Simulation summary

tetragonal WIr2Ga(110) (P4/mmm), 4.0 Å film by r²SCAN => theoretical band gap 0.00 eV
tetragonal Nb3Al2(100) (P4/mbm), 7.0 Å film by HSE12s => theoretical band gap 0.00 eV
orthorhombic V3Fe4Ga (Pmmm) by PBEsol => theoretical band gap 0.00 eV
FeAl6 (Cmcm) by mBEEF => theoretical band gap 0.00 eV